crystal  functional  interfacial distance [Å]
Au (001)–antifluorite-type Na2O (110) interface  r2SCAN+rVV10  2.42
Pt(001) on NaF(001) (rock salt structure)  r2SCAN+rVV10  2.46
V (110)–rhombohedral oxyfluoride-type YOF (0001) interface  r2SCAN+rVV10  2.21
Cu (001)–rock salt-type MgO (001) interface  r2SCAN+rVV10  2.56
Li (110)–BaO-terminated cubic perovskite-type BaZrO3 (001) interface  r2SCAN+rVV10  2.62
Au (111)–scheelite-type CaWO4 (001) interface  r2SCAN+rVV10  2.61
Au (111)–Ga2O3 (0001) (corundum type) interface  r2SCAN+rVV10  2.46
Tl (0001)–In2O3 (110) (bixbyite type) interface  r2SCAN+rVV10  2.39